Calculated properties

crystal, case, method, remark, net Mo loading per cycle at T = 400 °C [atoms/nm²]
"thermal ALD of Mo on Mo(110) from Mo(PhMe)2, then O2, then H2", "doses: 10 Pa for 2 s then 100 Pa for 10 s then 100 Pa for 10 s, with 5 s purges", a mean-field microkinetic model on RPBE//rev-vdW-DF2 (worse than guessing on published processes), "this model missed its lab check; depends on steps whose barriers are unknown; the model has no sink for the precursor's carbon, so any that stays limits growth; saturation is unsure, as dense layers rebuild the surface; no growth of Mo; that may be false, as this functional puts deposition too far uphill", 0.015